First-principles data

Q: What does r2SCAN+rVV10 give for the B_{i} defect in As1 Ge1 Se1 in No. 52?
A: The Bader charge on B for defect charge state q = 0 is -0.17 e, the Bader charge on B for defect charge state q = -1 is -0.18 e, the Bader charge on B for defect charge state q = -2 is -0.17 e and the Bader charge on B for defect charge state q = -3 is -0.17 e.